formula, space group, case, functional, remark, result
"substrate-free Hf0.5Zr0.5O2 film with a thickness of 5 cation layers, cut parallel to the (111) plane of the polar Pca21 crystal", -, "peroxo species formed by adding 1 O to each surface of a 45 Å² cell, c-axis polarization, Hf and Zr occupying alternate cation planes", LDA on r2SCAN+rVV10 geometries, not checked against measurements, energy of the crystal that it was cut from relative to the bulk monoclinic (P21/c) phase 43.3 meV per cation; vacuum level at the polarization's positive face minus that at its negative face -1.73 eV
the reaction Ti(NH3)I4* → Ti(NH3)I3* + I* on N/Ti-terminated TiN(100), -, -, harmonic transition-state theory on r2SCAN+rVV10//rev-vdW-DF2, the same calculation in rev-vdW-DF2 missed its lab check on barriers, "log10 of the forward rate constant in s⁻¹ (200 °C) 7.0; log10 of the forward rate constant in s⁻¹ (300 °C) 7.9; log10 of the forward rate constant in s⁻¹ (400 °C) 8.6; log10 of the backward rate constant in s⁻¹ (300 °C, per site at unit coverages) 9.4"
low-density a-InGaZnO4 model with ρ = 4.75 g·cm⁻³, -, "O atom (neighbours Ga at 1.82 Å (which has 3 O), Ga at 1.89 Å (4 O), In at 2.22 Å (5 O); 2.98 Å from the defect) at an O vacancy (charge +2; the missing O was bonded to 1 Ga and 2 Zn; nearest metals Ga at 2.5 Å, Zn at 2.8 Å, Zn at 2.9 Å, In at 3.0 Å and Ga at 3.7 Å)", r2SCAN with a full core hole, such values missed their lab check; a learned potential made the glass, shift of the onset of the O K-edge absorption (relative to the same atom without the defect) -0.57 eV; shift of the centroid of the O K-edge absorption (relative to the same atom without the defect) 0.06 eV
N on O's site in amorphous In2O3, -, "at an O site originally bonded to In at 2.09 Å, In at 2.14 Å, In at 2.21 Å, In at 2.27 Å, Fermi level at the conduction band minimum, against ½N2 and ½O2", r²SCAN, "a learned potential made the glass; not checked against measurements, and a related check on crystals missed; a single hole may be bound too weakly; one site in one model", formation energy (charge 0) 5.10 eV
gas-phase reaction TiCl2(NMe2)2 → TiCl2(NMe2) + NMe2, -, -, a collision-limit estimate on ωB97M(2)//PBE0-D3(BJ), not checked against measurements, log10 of an upper bound on the high-pressure rate constant in s⁻¹ (200 °C) -16.2; log10 of an upper bound on the high-pressure rate constant in s⁻¹ (300 °C) -10.0; log10 of an upper bound on the high-pressure rate constant in s⁻¹ (400 °C) -5.7
WO3, P21/c, "P on O's site, on the 4e site with 2 W neighbours at a mean 1.97 Å", r²SCAN, a lower state may be missing, unpaired electrons (charge +3) 0.0; unpaired electrons (charge +2) 1
a bilayer of MoSSe (S-Mo-Se from the bottom) on WSe2 midway between AbA BcB and AbA CaC stacking, -, "sites lettered from the bottom, anions in capitals, strained to a common lattice", optB86b-vdW, not checked against measurements; sensitive to the choice of valence shells, energy relative to AbA BcB stacking 20.82 meV per unit cell; interlayer spacing between the facing atomic planes 3.204 Å
α-cristobalite SiO2(101) with 4.9 single silanols per nm², -, "etch step (*O)SiF3 + PF5(g) → *OPF4 + SiF4(g) (PF5 breaking the last Si-O back bond; once the site has reacted with 2 HF), 1.63 nm² cell", HSE06-D3(BJ)//r2SCAN+rVV10 with a ωB97M-V cluster correction, not checked against measurements, "adsorption energy before reaction (negative if bound) -0.34 eV; reaction energy (from the separated reactants to the separated products) -0.15 eV; reaction energy (from the separated reactants to the adsorbed products, before desorption) -0.39 eV; desorption energy of the gaseous product 0.24 eV"
additional N atom in a-Ti42Si8N50, -, "in one cell, at the highest saddle of the easiest endless path, with nearby atoms Ti 1.89, Ti 1.99, Si 2.21 Å away", r²SCAN, a learned potential made the glass, Bader charge of N -1.52 e; rough partial volume of N 2.7 Å³; largest displacement of a host atom (one of N) 2.98 Å
gas-phase reaction HfCl3I → HfCl3 + I, -, -, PBE0-D3(BJ), -, Hf-I distance to the leaving ligand in the reactant 2.671 Å; total Wiberg-Mayer bond order to the leaving ligand 1.16; relaxed force constant of the bond that breaks 180 N/m; Bader charge on the leaving ligand in the reactant -0.52 e; electronic dissociation energy to unrelaxed fragments 409 kJ/mol
gas-phase reaction NbBr3 → NbBr2 + Br, -, -, r2SCAN-D4//PBE0-D3(BJ), not checked against measurements, reaction enthalpy at 298 K 363.8 kJ/mol
SO2 on clean Si(100)-p(2×2) with buckled dimers, -, "coverage 0.85 × 10¹⁴ cm⁻², molecular state", ωB97M-V//r2SCAN+rVV10, the same calculation in r2SCAN+rVV10 missed its lab check, adsorption energy (negative if bound) -3.14 eV